Computed values

When an O atom (of a hydroxyl; neighbours Ga at 1.89 Å (which has 4 O), In at 2.17 Å (5 O); H at 0.977 Å; 0.98 Å from the defect) at interstitial H (charge +1; as a hydroxyl; nearest metals Ga at 2.5 Å, Ga at 2.7 Å, In at 2.8 Å, Ga at 3.3 Å and Ga at 3.9 Å) in low-density a-InGaZnO4 (ρ = 4.75 g/cm³) (convolved with a 1 eV broadening function, energies calibrated on the observed peak of ZnO) is calculated with r2SCAN with a full core hole (remark: not checked against measurements; a learned potential made the glass; includes a lasting rearrangement of the glass), the O K-edge absorption cross section at the 1st of 3 peaks is 1.22 Mb, the O K-edge XANES peak height (absolute cross section, 2nd of 3 peaks) is 1.06 Mb and the σ_abs at the 3rd of 3 O K-edge peaks is 0.42 Mb.